First-principles data

When Ce-doped β-Ga2O3 (C2/m, 1.67% of Ga sites substituted, 6.3×10²⁰ cm⁻³) (periodic array of neutral dopants, site beside 6 O, at the undoped r2SCAN lattice, no spin-orbit coupling) is calculated with LAK on r²SCAN geometries (remark: not checked against measurements; dopant states pin the Fermi level, so the carrier count is an estimate), the band velocity relative to the undoped band's (corrected for the array's band folding, conduction band, at the level that 0.5 electrons per dopant would reach) is 0.98, the spectral weight kept by the unfolded band (conduction band, at the level that 0.5 electrons per dopant would reach) is 95 %, the share of the band on Ce (conduction band, at the level that 0.5 electrons per dopant would reach) is 0.8 % and the share of the band on the replaced atom before doping (conduction band, at the level that 0.5 electrons per dopant would reach) is 0.9 %.